anatase cell of 16 TiO2 units with beryllium replacing 1 of the titanium atoms and 2 H in the interstices, fully optimized lattice, most stable atomic arrangement found; DFT (PBEsol) (remark: the same calculation in r2SCAN+rVV10 missed its lab check; the rutile cell is partly reconstructed; the rutile cell can't hold a distortion that may lower it; these methods wrongly put other TiO2 phases below rutile); E − E_rutile: -20.9 meV per formula unit
B-substituted TiO2 in the brookite phase (2 B replacing Ti, 1 O vacancy, 8-f.u. cell), fully optimized lattice, most stable atomic arrangement found; DFT-LDA (remark: the same calculation in r2SCAN+rVV10 missed its lab check; the rutile cell is probably only metastable; the brookite cell is partly reconstructed; these methods wrongly put other TiO2 phases below rutile; the brookite cell's phonons weren't tested); E − E_rutile: -125.2 meV per formula unit
Al/Cl co-substituted anatase TiO2 with 2 Al on the Ti sublattice and 2 Cl on the O sublattice per 8 f.u., fully optimized lattice, most stable atomic arrangement found; r2SCAN+rVV10 (remark: this method missed its lab check; these methods wrongly put other TiO2 phases below rutile); E − E_rutile: 22.7 meV per formula unit
α-PbO2-structured TiO2 with 2 Gd replacing Ti and 1 vacant O site for every 8 formula units, fully optimized lattice, most stable atomic arrangement found; DFT (PBEsol) (remark: the same calculation in r2SCAN+rVV10 missed its lab check; the α-PbO2-type cell is probably only metastable; the α-PbO2-type cell is partly reconstructed; these methods wrongly put other TiO2 phases below rutile; the α-PbO2-type cell's phonons weren't tested); E − E_rutile: -117.7 meV per formula unit
12-formula-unit anatase TiO2 cell containing 2 Nd_Ti and 1 oxygen vacancy (V_O), fully optimized lattice, most stable atomic arrangement found; DFT (PBEsol) (remark: the same calculation in r2SCAN+rVV10 missed its lab check; the rutile cell is partly reconstructed; the rutile cell can't hold a distortion that may lower it; the anatase cell is partly reconstructed; these methods wrongly put other TiO2 phases below rutile); E − E_rutile: -80.8 meV per formula unit
anatase cell of 8 TiO2 units with barium replacing 1 of the titanium atoms and 2 H in the interstices, fully optimized lattice, most stable atomic arrangement found; DFT-LDA (remark: the same calculation in r2SCAN+rVV10 missed its lab check; the rutile cell is partly reconstructed; these methods wrongly put other TiO2 phases below rutile); E − E_rutile: -111.8 meV per formula unit
α-PbO2-type TiO2 with 6 Sn substituted for Ti per 8 formula units, quasi-random site occupation (one cell), zero-stress geometry; DFT-LDA (remark: the same calculation in r2SCAN+rVV10 missed its lab check; these methods wrongly put other TiO2 phases below rutile; the α-PbO2-type cell's phonons weren't tested); E − E_rutile: -19.7 meV per formula unit
α-PbO2-type TiO2 with 1 Zr for Ti in 16 formula units, stress-free; DFT-LDA (remark: the same calculation in r2SCAN+rVV10 missed its lab check; these methods wrongly put other TiO2 phases below rutile; the α-PbO2-type cell's phonons weren't tested); E − E_rutile: -38.0 meV per formula unit
α-PbO2-type (TiO2)_12 cell with Mg occupying 2 and Ta occupying 4 of the Ti positions, fully optimized lattice, most stable atomic arrangement found; HSE06 on r2SCAN+rVV10 geometries (remark: the same calculation in r2SCAN+rVV10 missed its lab check; these methods wrongly put other TiO2 phases below rutile; the α-PbO2-type cell's phonons weren't tested); E − E_rutile: -3.1 meV per formula unit
Y/Cl co-substituted anatase TiO2 with 2 Y on the Ti sublattice and 2 Cl on the O sublattice per 8 f.u., fully optimized lattice, most stable atomic arrangement found; r2SCAN+rVV10 (remark: this method missed its lab check; functionals give different forms of the anatase cell; these methods wrongly put other TiO2 phases below rutile); E − E_rutile: 22.6 meV per formula unit
α-PbO2-type (TiO2)_8 cell with In occupying 1 and P occupying 1 of the Ti positions, fully optimized lattice, most stable atomic arrangement found; r2SCAN+rVV10 (remark: this method missed its lab check; these methods wrongly put other TiO2 phases below rutile; the α-PbO2-type cell's phonons weren't tested); E − E_rutile: -81.7 meV per formula unit
baddeleyite-type TiO2 with 5 Zr for Ti in 8 formula units, one quasi-random cell, stress-free; DFT-LDA (remark: not checked against measurements; these methods wrongly put other TiO2 phases below rutile; the baddeleyite-type cell's phonons weren't tested); E − E_rutile: -165.4 meV per formula unit
α-PbO2-type (TiO2)_8 cell with In occupying 2 and Sb occupying 2 of the Ti positions, fully optimized lattice, most stable atomic arrangement found; DFT-LDA (remark: the same calculation in r2SCAN+rVV10 missed its lab check; these methods wrongly put other TiO2 phases below rutile; the α-PbO2-type cell's phonons weren't tested); E − E_rutile: -64.8 meV per formula unit
Ga-substituted TiO2 in the brookite phase (2 Ga replacing Ti, 1 O vacancy, 16-f.u. cell), fully optimized lattice, most stable atomic arrangement found; DFT-LDA (remark: the same calculation in r2SCAN+rVV10 missed its lab check; these methods wrongly put other TiO2 phases below rutile; the brookite cell's phonons weren't tested); E − E_rutile: -19.8 meV per formula unit
Mg-doped anatase TiO2 with 2 Mg substituting for Ti and 2 oxygen vacancies per 8 formula units, fully optimized lattice, most stable atomic arrangement found; HSE06 on r2SCAN+rVV10 geometries (remark: the same calculation in r2SCAN+rVV10 missed its lab check; the rutile cell is probably only metastable; the anatase cell is probably only metastable; the anatase cell is partly reconstructed; these methods wrongly put other TiO2 phases below rutile); E − E_rutile: -259.9 meV per formula unit
anatase TiO2 with 4 Te for Ti in 8 formula units, one quasi-random cell, stress-free; DFT (PBEsol) (remark: the same calculation in r2SCAN+rVV10 missed its lab check; functionals give different forms of the rutile cell; the anatase cell is partly reconstructed; functionals give different forms of the anatase cell; these methods wrongly put other TiO2 phases below rutile); E − E_rutile: -48.2 meV per formula unit
Sn-substituted brookite TiO2 (1 Sn replacing Ti per 16 formula units), under stress-free conditions; DFT-LDA (remark: the same calculation in r2SCAN+rVV10 missed its lab check; these methods wrongly put other TiO2 phases below rutile; the brookite cell's phonons weren't tested); E − E_rutile: -20.4 meV per formula unit
α-PbO2-type TiO2 with 4 Al for Ti and 2 O vacancies in 16 formula units, fully optimized lattice, most stable atomic arrangement found; DFT (PBEsol) (remark: the same calculation in r2SCAN+rVV10 missed its lab check; these methods wrongly put other TiO2 phases below rutile; the α-PbO2-type cell's phonons weren't tested); E − E_rutile: 46.8 meV per formula unit
anatase cell of 16 TiO2 units with nitrogen replacing 1 of the oxygen atoms and 1 H in the interstices, fully optimized lattice, most stable atomic arrangement found; HSE06 on r2SCAN+rVV10 geometries (remark: the same calculation in r2SCAN+rVV10 missed its lab check; the rutile cell can't hold a distortion that may lower it; these methods wrongly put other TiO2 phases below rutile); E − E_rutile: -93.9 meV per formula unit
brookite TiO2 with 2 Zn for Ti and 2 O vacancies in 8 formula units, fully optimized lattice, most stable atomic arrangement found; DFT (PBEsol) (remark: the same calculation in r2SCAN+rVV10 missed its lab check; the rutile cell is probably only metastable; these methods wrongly put other TiO2 phases below rutile; the brookite cell's phonons weren't tested); E − E_rutile: -112.8 meV per formula unit
anatase-type TiO2 with Ti-site co-doping by 1 Sc and 1 V per 8 formula units, fully optimized lattice, most stable atomic arrangement found; DFT (PBEsol) (remark: the same calculation in r2SCAN+rVV10 missed its lab check; these methods wrongly put other TiO2 phases below rutile); E − E_rutile: -32.4 meV per formula unit
anatase cell of 8 TiO2 units with indium replacing 2 of the titanium atoms and 2 H in the interstices, fully optimized lattice, most stable atomic arrangement found; DFT-LDA (remark: the same calculation in r2SCAN+rVV10 missed its lab check; these methods wrongly put other TiO2 phases below rutile); E − E_rutile: 22.6 meV per formula unit
α-PbO2-type TiO2 with 3 Ga for Ti and 3 Ta for Ti in 8 formula units, one quasi-random cell, stress-free; HSE06 on r2SCAN+rVV10 geometries (remark: the same calculation in r2SCAN+rVV10 missed its lab check; these methods wrongly put other TiO2 phases below rutile; the α-PbO2-type cell's phonons weren't tested); E − E_rutile: 2.7 meV per formula unit
α-PbO2-structured TiO2 with 2 Ga replacing Ti and 1 vacant O site for every 8 formula units, fully optimized lattice, most stable atomic arrangement found; DFT (PBEsol) (remark: the same calculation in r2SCAN+rVV10 missed its lab check; these methods wrongly put other TiO2 phases below rutile; the α-PbO2-type cell's phonons weren't tested); E − E_rutile: 8.6 meV per formula unit